Simulation summary

Calculations on Br₂CaClK (Cmcm, orthorhombic) with SevenNet-0 (machine-learned potential) yield a lowest zone-center optical phonon frequency (negative if imaginary) of 34.91 cm^-1.
Calculations on the (112̄0) C₂Ta₃ surface (R3̄m, rhombohedral) (9.4 Å film) with PBEsol yield a vacuum work function of 3.74 eV.